Computed values

amorphous TiO2 with 4.1 OH/nm², reaction C4H9S* + H2 → BuSH + H* at a full inhibitor layer of butanethiol (bound by BuSH + OH* → C4H9S* + H2O; 2.7 per nm²), 10 Pa gas pressure, 1.46 nm² cell
functional: transition-state theory on ωB97M-V//r2SCAN+rVV10
remark: r2SCAN+rVV10 missed its lab check on layers' densities and losses; one patch of a glass that a learned potential made
Arrhenius parameter Ea for the rate constant from the adsorbed state at 250 °C: 0.92 eV
log10 of the first-order rate constant for reaction of the adsorbed species, in s⁻¹, at 250 °C: 1.1
log10 kr (reverse reaction, kr in s⁻¹) at 250 °C: 9.3
Arrhenius activation energy for product desorption into the gas phase at 250 °C: 1.01 eV
common logarithm of k_des in s⁻¹ for the volatile product at 250 °C: 8.0
log10 of the fraction of impinging molecules that react at 250 °C: -12.9

a-Si3N4 slab terminated by NH2 (4.3 nm⁻²) and NH (4.3 nm⁻²), reaction N-H* + Ru(EtCp)(NC4H4) → N-Ru(EtCp)* + pyrrole (Ru(EtCp)(NC4H4) = (ethylcyclopentadienyl)(pyrrolyl)ruthenium), 10 Pa gas pressure, 1.16 nm² cell
functional: transition-state theory on ωB97M-V//r2SCAN+rVV10
remark: r2SCAN+rVV10 missed its lab check on sticking probabilities; its edge-sharing tetrahedra may be unusually reactive; one patch of a glass that a learned potential made; the slab has a lower form
Arrhenius parameter Ea for the rate constant from the adsorbed state at 250 °C: 1.45 eV
log10 of the first-order rate constant for reaction of the adsorbed species, in s⁻¹, at 250 °C: -1.7
log10 kr (reverse reaction, kr in s⁻¹) at 250 °C: 12.7
log10 of the fraction of impinging molecules that react at 250 °C: -15.5

amorphous SiO2 with 4.1 OH per nm², reaction Ru(PhEt)(Et-chd) → Ru(PhEt)* + Et-chd (Ru(PhEt)(Et-chd) = (1-ethyl-1,4-cyclohexadiene)(ethylbenzene)ruthenium) at a full inhibitor layer of acetic acid (bound by AcOH + OH* → C2H3O2* + H2O; 3.4 per nm²), less one molecule per cell,, 1.45 nm² cell, gas at 10 Pa
functional: transition-state theory on HSE06-D3(BJ)//r2SCAN+rVV10
remark: not checked against measurements; crowded by its periodic images; from a constrained structure, not a true saddle; one patch of a glass that a learned potential made; the constraint may raise the top; the slab has a lower form; the true top may be higher; with estimated vibrations
Arrhenius parameter Ea for the rate constant from the adsorbed state at 250 °C: 2.65 eV
log10 of the first-order rate constant for reaction of the adsorbed species, in s⁻¹, at 250 °C: -12.4

amorphous Al2O3 with 7.2 OH/nm², reaction O-H* + MoCl5 → O-MoCl4* + HCl at a full inhibitor layer of (dimethylamino)trimethylsilane (bound by SiMe3(NMe2) + H* → SiC3H9* + C2H7N; 2.7 per nm²), less one molecule per cell,, 10 Pa gas pressure, 1.11 nm² cell
functional: transition-state theory on HSE06-D3(BJ)//r2SCAN+rVV10
remark: not checked against measurements; one patch of a glass that a learned potential made; the slab has a lower form; with estimated vibrations
Arrhenius parameter Ea for the rate constant from the adsorbed state at 400 °C: 0.01 eV
log10 of the first-order rate constant for reaction of the adsorbed species, in s⁻¹, at 400 °C: 13.1
log10 kr (reverse reaction, kr in s⁻¹) at 400 °C: 10.8
log10 of the fraction of impinging molecules that react at 400 °C: 0.0

bare (0001) face of ruthenium, reaction HfCp(NMe2)3 → C11H22HfN3* + H* (by C-H scission; HfCp(NMe2)3 = (cyclopentadienyl)tris(dimethylamido)hafnium) at a full inhibitor layer of trichloro(propyl)silane (bound by Si(nPr)Cl3 → SiC3H7Cl* + 2 Cl*; 1.3 per nm²), less one molecule per cell,, 10 Pa gas pressure, 1.57 nm² cell
functional: transition-state theory on rev-vdW-DF2//r2SCAN+rVV10
remark: not checked against measurements; the inhibitors move aside, over an unknown barrier; with estimated vibrations
Arrhenius parameter Ea for the rate constant from the adsorbed state at 250 °C: 0.37 eV
log10 of the first-order rate constant for reaction of the adsorbed species, in s⁻¹, at 250 °C: 9.6
log10 kr (reverse reaction, kr in s⁻¹) at 250 °C: 4.7
log10 of the fraction of impinging molecules that react at 250 °C: 0.0

amorphous HfO2 with 6.7 OH/nm², reaction O-H* + Ru(EtCp)2 → O-Ru(EtCp)* + EtCpH (Ru(EtCp)2 = bis(ethylcyclopentadienyl)ruthenium) at a full inhibitor layer of aniline (bound by aniline + OH* → C6H6N* + H2O; 4.2 per nm²), 10 Pa gas pressure, 1.19 nm² cell
functional: transition-state theory on HSE06-D3(BJ)//r2SCAN+rVV10
remark: not checked against measurements; from a constrained structure, not a true saddle; one patch of a glass that a learned potential made; with estimated vibrations
Arrhenius parameter Ea for the rate constant from the adsorbed state at 250 °C: 5.72 eV
log10 of the first-order rate constant for reaction of the adsorbed species, in s⁻¹, at 250 °C: -42.6
log10 of the fraction of impinging molecules that react at 250 °C: -53.9

bare (111) face of copper, reaction Ru(tmm)(CO)3 → Ru(tmm)(CO)2* + CO* (Ru(tmm)(CO)3 = tricarbonyl(trimethylenemethane)ruthenium) at a full inhibitor layer of pivalic acid (bound by tBuCOOH → C5H9O2* + ½ H2; 3.4 per nm²), 10 Pa gas pressure, 1.48 nm² cell
functional: transition-state theory on optB88-vdW//r2SCAN+rVV10
remark: not checked against measurements; an unconfirmed saddle; the inhibitors move aside, over an unknown barrier; with estimated vibrations
Arrhenius parameter Ea for the rate constant from the adsorbed state at 250 °C: 2.79 eV
log10 of the first-order rate constant for reaction of the adsorbed species, in s⁻¹, at 250 °C: -13.8
log10 kr (reverse reaction, kr in s⁻¹) at 250 °C: 1.9
base-10 logarithm of the per-site forward rate in s⁻¹ at 250 °C, assuming no reverse reaction: -22.5

pristine (100) surface of TiN, reaction RuCp2 → C10H9Ru* + H* (by C-H scission, with the H going to the surface's N; RuCp2 = bis(cyclopentadienyl)ruthenium) at a full inhibitor layer of acetylacetone (enol) (bound by Hacac → C5H7O2* + ½ H2; 3.4 per nm²), less one molecule per cell,, 10 Pa gas pressure, 1.78 nm² cell
functional: transition-state theory on optB88-vdW//r2SCAN+rVV10
remark: not checked against measurements; with estimated vibrations
Arrhenius parameter Ea for the rate constant from the adsorbed state at 250 °C: 2.33 eV
log10 of the first-order rate constant for reaction of the adsorbed species, in s⁻¹, at 250 °C: -9.7
log10 kr (reverse reaction, kr in s⁻¹) at 250 °C: 8.5
base-10 logarithm of the per-site forward rate in s⁻¹ at 250 °C, assuming no reverse reaction: -16.3

bare (110) face of tungsten, reaction HfCp(OMe)3 → HfC8H12O3* + H* + H* (in which further bonds part too; HfCp(OMe)3 = (cyclopentadienyl)trimethoxohafnium), 10 Pa gas pressure, 1.13 nm² cell
functional: transition-state theory on optB88-vdW//r2SCAN+rVV10
remark: r2SCAN+rVV10 missed its lab check on sticking probabilities; with estimated vibrations
Arrhenius parameter Ea for the rate constant from the adsorbed state at 250 °C: 0.66 eV
log10 of the first-order rate constant for reaction of the adsorbed species, in s⁻¹, at 250 °C: 5.6
log10 of the fraction of impinging molecules that react at 250 °C: 0.0

Cu2O(100) with 5.6×10¹⁴ cm⁻² bridging OH (copper native oxide model), reaction C4H10O3P* + H2O → BuPO3H2 + OH* at a full inhibitor layer of butylphosphonic acid (bound by BuPO3H2 + OH* → PC4H10O3* + H2O; 5.6 per nm²), 10 Pa gas pressure, 1.43 nm² cell
functional: transition-state theory on HSE06-D3(BJ)//r2SCAN+rVV10
remark: r2SCAN+rVV10 missed its lab check on layers' densities and losses; a higher saddle may lie on the way
Arrhenius parameter Ea for the rate constant from the adsorbed state at 250 °C: 1.32 eV
log10 of the first-order rate constant for reaction of the adsorbed species, in s⁻¹, at 250 °C: -2.9
log10 kr (reverse reaction, kr in s⁻¹) at 250 °C: 10.0
log10 of the fraction of impinging molecules that react at 250 °C: -16.2

amorphous MoO3 with 4.1 OH/nm² (model of the native oxide on Mo), reaction O-H* + SiMe3(NMe2) → O-SiMe3* + HNMe2 (SiMe3(NMe2) = (dimethylamino)trimethylsilane), 10 Pa gas pressure, 1.46 nm² cell
functional: transition-state theory on rev-vdW-DF2//r2SCAN+rVV10
remark: this method missed its lab check on sticking probabilities; a lower, reacted state exists; an electron probably moves on adsorption; from a constrained structure, not a true saddle; one patch of a glass that a learned potential made; the adsorbed molecule is an ion; with estimated vibrations
Arrhenius parameter Ea for the rate constant from the adsorbed state at 250 °C: 0.38 eV
log10 of the first-order rate constant for reaction of the adsorbed species, in s⁻¹, at 250 °C: 6.9